{"formula": "fluorinated monoclinic HfO2(-111), with 18.3 F per nm²", "case": "surface Hf atom (bonded to 3 O and 4 F, and to O of the adsorbate; 2.1 Å below the adsorbate-free surface's top heavy atom) beside intact adsorbed H2O, coverage 0.76 per nm²", "xc": "r²SCAN on r²SCAN+rVV10 geometries", "remark": "the surface is metastable, as it has a lower form; a bond of the surface opens", "ground-state q_Bader(Hf) [e]": 2.73, "Bader charge on Hf in the core-hole state, including the charge of the hole [e]": 2.92}